DFT results

Compound & System & Method & Remark & Result \\
\hline
amorphous indium-gallium oxide (1:1 In:Ga) & O atom (bonded to 2 In and 1 Ga; 3.40 Å from the defect) at an O vacancy (charge +2; the missing O was bonded to 1 In and 2 Ga; nearest metals Ga at 1.8 Å, In at 1.9 Å, Ga at 2.9 Å, Ga at 3.2 Å and In at 3.7 Å) & HSE06 on r2SCAN geometries & such values missed their lab check; a learned potential made the glass & ¹⁷O quadrupole coupling constant (C_Q) 5.12 MHz \\
aminated monoclinic HfO2(001), with 3.8 bridging NH2 and 3.8 bridging OH per nm² & reaction N-H* + ZnEt2 → N-ZnEt* + C2H6 (first ligand exchange), 1.06 nm² surface cell & transition-state theory on r2SCAN+rVV10 & this method missed its lab check on barriers & log10 of the reaction rate per free site (s⁻¹) from the gas phase at 1 Torr and 200 °C -1.6; log10 of the reaction rate per free site (s⁻¹) from the gas phase at 1 Torr and 300 °C -1.1; log10 of the reaction rate per free site (s⁻¹) from the gas phase at 1 Torr and 400 °C -0.8; log10 of the first-order rate constant in s⁻¹ for barrier crossing from the adsorbed state at 100 °C -4.4; log10 of the first-order rate constant in s⁻¹ for barrier crossing from the adsorbed state at 200 °C -0.6; log10 of the first-order rate constant in s⁻¹ for barrier crossing from the adsorbed state at 300 °C 1.9 \\